DFT results

InScMgS$_{4}$ (space group Imma, No. 74); r2SCAN; V/N 21.8 Å³/atom